First-principles data

reaction Ru(Me-amd)2(CO)* → Ru(Me-amd)(CO)* + Me-amd* on Ru(10-11), Me-amd: N,N'-dimethylacetamidinate / rev-vdW-DF2 (remark: this method missed its lab check) / activation energy from the adsorbed reactant: 0.61 eV
elementary step SiHF3* + * → SiHF2* + F* on Ir(211) / optB88-vdW//rev-vdW-DF2 (remark: the same calculation in rev-vdW-DF2 missed its lab check; it probably has a faster way to split; DFT didn't follow the whole path) / activation energy from the adsorbed reactant: 0.83 eV / ETS relative to the gas-phase reactant: 0.49 eV
the reaction CH2CH* → C2H2* + H* on Mo(110) / r²SCAN+rVV10//rev-vdW-DF2 (remark: the same calculation in rev-vdW-DF2 missed its lab check; the saddle is mainly another motion than the bond's breaking) / activation energy from the adsorbed reactant: 0.03 eV
Cu–Cl bond scission of CuCl* to Cu* + Cl* over Cu(111) / RPBE//rev-vdW-DF2 (remark: it probably has a faster way to split) / activation energy from the adsorbed reactant: 0.24 eV / ETS relative to the gas-phase reactant: -1.44 eV
CN* → C* + N* on Rh(211) / RPBE//rev-vdW-DF2 / activation energy from the adsorbed reactant: 1.57 eV
reaction CH3C(CH2)CH2* → tmm* + H* on Si-terminated tetragonal MoSi2(112), tmm: trimethylenemethane / r²SCAN+rVV10//rev-vdW-DF2 (remark: the same calculation in rev-vdW-DF2 missed its lab check) / activation energy from the adsorbed reactant: 0.96 eV
hydrogen loss from adsorbed SiH2F (SiH2F* → SiHF* + H*) on the Si/Ti-terminated C54-TiSi2(131) slab with bulk axes a < b < c / r²SCAN+rVV10//rev-vdW-DF2 (remark: the same calculation in rev-vdW-DF2 missed its lab check) / activation energy from the adsorbed reactant: 0.59 eV